Within r2SCAN+U, triclinic V8Ni8Sr2Ba2O31F (space group No. 1) (gap: own, wavelength: 800, thickness: 500) is found to have a calculated absorption onset offset E_onset − E_g of 0.13 eV, a calculated Kane parameter E_p for the transition across the lowest direct bandgap of 0.01 eV, a RI at 800 nm of 2.30 and a 800 nm birefringence of 0.058.
Within an independent-particle absorption spectrum (r2SCAN, shifted to HSE06's gap), HfSn3O8 (space group Pmmm) (gap: HSE06, wavelength: 589, thickness: 500) is found to have a calculated absorption onset offset E_onset − E_g of 0.73 eV, a RI at 589 nm of 2.00 and a 589 nm birefringence of 0.088.
Ca8PtGe15O40 (space group Cm) (gap: own, wavelength: 589, thickness: 500) was studied in DFT (r2SCAN), where its calculated absorption onset offset E_onset − E_g equals 0.46 eV, its calculated Kane parameter E_p for the transition across the lowest direct bandgap equals 0.00 eV, its RI at 589 nm equals 1.95 and its 589 nm birefringence equals 0.106.
orthorhombic ThAl2CaO6 (space group No. 31) (gap: HSE06, wavelength: 193, thickness: 500) was studied in an independent-particle absorption spectrum (r2SCAN, shifted to HSE06's gap), where its calculated absorption onset offset E_onset − E_g equals 0.02 eV, its RI at 193 nm equals 2.35 and its 193 nm birefringence equals 0.009.
Within an independent-particle absorption spectrum (r2SCAN, shifted to HSE06's gap), triclinic AlZn2Cd2LiS6 (space group No. 1) (gap: HSE06, wavelength: 589, thickness: 500) is found to have a calculated absorption onset offset E_onset − E_g of 0.05 eV, a RI at 589 nm of 2.29 and a 589 nm birefringence of 0.028.
Within an independent-particle absorption spectrum (r2SCAN+rVV10, shifted to HSE06's gap), monoclinic ZrTmKSe4 (space group No. 13) (gap: HSE06, wavelength: 589, thickness: 500) (remark: 4f levels left out) is found to have a calculated absorption onset offset E_onset − E_g of 0.55 eV, a RI at 589 nm of 2.90 and a 589 nm birefringence of 0.644.
Within an independent-particle absorption spectrum (r2SCAN+U, shifted to HSE06's gap), Na2Ca6Mn8Si15H3O42(BO3) (space group P1) (gap: HSE06, wavelength: 589, thickness: 500) is found to have a calculated absorption onset offset E_onset − E_g of 0.88 eV, a RI at 589 nm of 1.72 and a 589 nm birefringence of 0.034.
Within an independent-particle absorption spectrum (r2SCAN, shifted to HSE06's gap), orthorhombic Zn3Be9As4Te6 (space group No. 21) (gap: HSE06, wavelength: 589, thickness: 500) is found to have a calculated absorption onset offset E_onset − E_g of 0.56 eV, a RI at 589 nm of 3.20 and a 589 nm birefringence of 0.090.